Relaxed structures from a DFT study of these cases:
- dimethylbis(methylcyclopentadienyl)hafnium adsorbed on a disordered RuO2 layer on Ru(0001), with 3.8 OH per nm² (a model of ruthenium's native oxide)
- the reaction Hf(MeCp)2Me2 → Hf(MeCp)2Me* + Me* (Hf(MeCp)2Me2 = dimethylbis(methylcyclopentadienyl)hafnium) on a disordered RuO2 layer on Ru(0001), with 3.8 OH per nm² (a model of ruthenium's native oxide)

They can include metastable forms and reference structures, such as a clean host or a free molecule. Learned potentials proposed many of the starting structures, and made any amorphous part.

A slab (C14H26HfO35Ru91, net moment 6.3 μB), relaxed in r2SCAN+rVV10 with the first 25 atoms held:
167
Lattice="13.485 0 0 -6.7425 11.6784 0 0 0 32.5" pbc="T T F"
Ru 1.348 0.779 6
Ru 4.045 0.779 6
Ru 6.742 0.779 6
Ru 9.44 0.779 6
Ru 12.136 0.779 6
Ru 0 3.114 6
Ru 2.697 3.114 6
Ru 5.394 3.114 6
Ru 8.091 3.114 6
Ru 10.788 3.114 6
Ru -1.348 5.45 6
Ru 1.348 5.45 6
Ru 4.045 5.45 6
Ru 6.742 5.45 6
Ru 9.44 5.45 6
Ru -2.697 7.786 6
Ru 0 7.786 6
Ru 2.697 7.786 6
Ru 5.394 7.786 6
Ru 8.091 7.786 6
Ru -4.045 10.121 6
Ru -1.348 10.121 6
Ru 1.348 10.121 6
Ru 4.045 10.121 6
Ru 6.742 10.121 6
Ru 5.388 1.557 8.021
Ru 1.336 3.902 8.028
Ru 4.032 3.902 8.04
Ru 9.434 3.882 8.012
Ru -2.682 6.221 8.032
Ru -0.023 6.241 8.038
Ru -4.045 8.545 8.038
Ru -1.346 8.57 8.045
Ru 1.354 8.566 8.037
Ru 6.747 8.559 8.033
Ru -5.373 10.921 8.04
Ru -2.702 10.892 8.036
Ru 0.002 1.546 8.08
Ru 8.098 1.55 8.057
Ru 10.803 1.538 8.061
Ru 2.675 1.571 8.071
Ru -1.352 3.897 8.053
Ru 6.742 3.887 8.053
Ru 2.727 6.237 8.054
Ru 5.408 6.211 8.077
Ru 8.073 6.236 8.056
Ru 4.076 8.592 8.065
Ru 0 10.889 8.055
Ru 2.714 10.872 8.089
Ru 5.397 10.922 8.062
Ru 9.435 5.433 10.044
Ru 1.339 5.532 10.032
Ru 6.69 0.756 10.095
Ru 4.042 0.887 10.105
Ru 5.42 3.073 10.097
Ru 8.104 3.053 10.128
Ru 10.712 3.062 10.063
Ru -0.042 3.206 10.093
Ru 2.587 3.18 10.14
Ru 6.768 5.36 10.147
Ru -2.691 7.743 10.081
Ru 5.426 7.699 10.146
Ru -0.023 7.797 10.109
Ru 2.782 7.798 10.095
Ru 8.172 7.769 10.13
Ru 1.251 10.031 10.148
Ru -3.996 10.064 10.095
Ru 6.822 10.281 10.07
Ru 1.34 0.848 10.199
Ru 9.446 0.826 10.151
Ru -1.321 5.433 10.185
Ru 4.101 5.455 10.165
Ru -1.298 10.128 10.151
Ru 12.193 0.843 10.258
Ru 4.254 10.061 10.282
O 2.61 10.783 11.38
O 9.426 2.382 11.627
O -0.564 4.27 11.841
O -2.717 9.876 11.793
O 6.554 0.67 12.026
O 3.987 1.347 11.98
O 9.502 5.143 11.963
O 1.171 6.131 11.986
O 5.669 7.411 12.046
O 2.229 3.502 12.123
O 8.458 7.657 12.135
O 2.98 7.984 12.068
O 1.313 1.027 12.231
O 12.034 1.156 12.223
Ru 6.825 8.927 12.238
O 5.083 9.983 12.227
Ru 4.112 3.314 12.333
O 6.82 4.826 12.3
Ru -3.902 11.514 12.302
Ru 6.677 2.59 12.449
O 4.141 5.324 12.402
Ru 6.52 11.38 12.354
Ru -2.992 8.049 12.63
Ru -2.143 5.534 12.734
Ru -0.283 7.532 12.678
Ru 1.699 9.41 12.668
Ru -0.803 10.463 12.74
O -5.399 10.29 12.883
Ru 0.895 4.607 13.187
Ru 2.639 6.491 13.25
Ru 8.231 5.872 13.261
O 10.95 3.736 13.382
Ru 9.179 2.808 13.514
Ru 5.763 6.036 13.502
O -1.432 8.746 13.589
O 5.236 2.827 13.682
O -0.537 5.879 13.808
O -3.407 6.566 13.833
O 1.289 7.884 13.828
O 0.763 10.628 13.757
O -2.381 11.253 13.821
H 7.695 0.805 13.966
H 4.603 0.469 14.111
O 7.577 1.774 14.096
Ru 11.956 2.295 14.146
H 2.668 1.309 14.269
O 10.179 1.506 14.316
O 0.318 3.054 14.307
O 8.415 4.296 14.349
O 7.132 7.084 14.323
O 4.254 7.063 14.415
O 2.3 5.025 14.625
O 13.013 0.712 14.894
O 5.627 4.903 15.035
H 6.353 4.258 15.076
H 12.426 0.084 15.333
C 2.72 1.363 15.346
H 4.186 6.674 15.299
H -5.592 10.499 15.284
H 1.822 5.324 15.416
H -3.908 10.089 15.539
H 3.418 3.453 15.64
H -1.804 4.276 15.824
C 11.543 3.207 15.973
C -4.765 10.601 15.985
H 3.62 11.571 15.977
C 3.073 2.526 16.069
Hf 0.637 2.203 16.212
H 10.497 2.978 16.176
C 2.331 0.347 16.263
H 0.144 5.008 16.426
H 4.771 10.34 16.554
H -1.428 2.917 16.901
H -5.021 10.08 16.909
C 4.072 11.12 16.872
C 0.66 4.313 17.102
H 1.654 4.719 17.323
C 2.865 2.257 17.436
H 3.253 10.625 17.399
C 2.419 0.926 17.552
C 11.471 0.462 17.733
H -6.635 11.544 17.653
C 12.888 0.657 17.873
H 0.102 4.376 18.043
H 3.019 2.949 18.249
H 2.178 0.415 18.473
C 10.827 1.391 18.569
H 9.756 1.52 18.647
C -0.413 1.672 18.853
C 11.794 2.144 19.235
H 0.524 1.987 19.288
H 11.608 2.957 19.922
